r2SCAN gives a Zn atom (neighbours O at 1.97, 2.00, 2.03 and 2.06 Å; nearest metal Zn at 2.78 Å) in amorphous InGaZnO4 generated with a cooling rate of 3 K/ps (non-defective cell, melt-quench realization 4) (remark: not checked against measurements; a learned potential made the glass) an initial-state chemical shift of the Zn 1s binding energy from its mean in the defect-free film of 0.26 eV.